First-principles data

O interstitial at the asymmetric Σ27 (1 -4 1)/(-11 -4 5) grain boundary in fcc Rh (35.4° misorientation), number 75 of 146 candidate sites, most stable first, ranked by a machine-learned force field, solute areal density 1.09 nm⁻² by r²SCAN (remark: not checked against measurements) -> segregation energy from its most stable site in bulk Rh (negative if bound) -0.81 eV